compound & symmetry & method & universal anisotropy index \\
\hline
Sr₆Ga₅ & Immm & r²SCAN & 0.43 \\
PdSbO₄ & I4₁md & r²SCAN & 4.3 \\
La₂AgAl₅ & Cmcm & r²SCAN & 0.59 \\
VMnIrZn & F-43m & r²SCAN & 14 \\
ordered SrAg₂Sb₀.₅As₁.₅ & P-4m2 & r²SCAN & 1.4 \\
Pd₃Pt & I4/mmm & r²SCAN & 0.53 \\
MnAu₂Zn & Fm-3m & r²SCAN & 12 \\
Sr₂Pt₃Si₅ & Ibam & r²SCAN & 0.43 \\
Pd₆In₂B & P4/mmm & r²SCAN & 1.9 \\
MnZr2TiS6 & R3 & r²SCAN & 0.19 \\
LaNiRhAsP & P4/nmm & r²SCAN & 0.47 \\
HfTi₂CuN & P4/mmm & r²SCAN & 0.27 \\
YRhBi₂ & I4/mmm & r2SCAN+rVV10 & 0.84 \\
Fe₃Ge₂ & P-6m2 & r²SCAN & 1.2 \\
Ti₂NbPt & Ama2 & r²SCAN & 0.21 \\
GeSbTe3 & R3m & r2SCAN+rVV10 & 0.95 \\
HfNbV₄ & F-43m & r²SCAN & 0.06 \\
Pd₆PtAg & Fm-3m & r²SCAN & 0.77 \\
Y₈PtAs₃Se₄ & R-3m & r²SCAN & 0.98 \\
Pd₄Cu & I4/mmm & r²SCAN & 1.9 \\
Ta2CSe2 & P-3m1 & r2SCAN+rVV10 & 4.8 \\
Sr2Ni4InAs3 & P-4m2 & r²SCAN & 0.11 \\
YNi4Cu & Cmmm & r²SCAN & 0.13 \\
CaY2RhO6 & P21/c & r²SCAN & 0.70 \\